Simulation summary

DFT (r2SCAN) run on K2Be2O3 (P-1) finished: electronic part of the relative permittivity (εel) = 2.34, lowest optical phonon frequency = 77 cm^-1, highest optical phonon frequency for q → 0 including the nonanalytic term = 1257 cm^-1, inverse effective dielectric constant (1/ε∞ − 1/ε_0) = 0.299
optB86b-vdW run on (HF)4(NF3) (P1) finished: magnetic moment per atom = 0.00 μ_B/atom